With r2SCAN+U, we obtain for TlMoF6 (C2/m) a Curie Weiss temperature of -0.64 K. Calculations on NH4MnAs3S6 (R3) with DFT (r2SCAN) yield a Curie Weiss temperature of -17 K. With r2SCAN+rVV10, we obtain for C8H16CuN8Ni (P-1) a Curie Weiss temperature of 0.092 K. With DFT (r2SCAN), we obtain for La3Fe2Si7 (Cmmm) (remark: With all its spins parallel, the crystal lies 26 meV per spin above this order in r2SCAN, which is far less than in the model. So its spins don't follow the model, and none of these values can be relied on) a Curie Weiss temperature of -241 K.